Calculated properties

orthorhombic Hg2 In1 Rb1 Te4 in I222 by GGA-PBEsol => unit-cell parameter a 7.321 Å, length of lattice vector b 8.783 Å, unit-cell edge length c 9.237 Å